First-principles data

Crystal; Space group; Method; Remark; Energy of mixing from TiNbSi4 and TiZrSi4 in the Amm2 structure [meV/atom]
titanium zirconium niobium silicide Ti2ZrNbSi8; Cm, monoclinic; r2SCAN+rVV10; doubtful: it includes the strain energy of another functional's geometry; 4.834